Calculated properties

Y4NiSe3 (space group Cmmm); r²SCAN; net magnetic moment μ: 0.00 Bohr magnetons per atom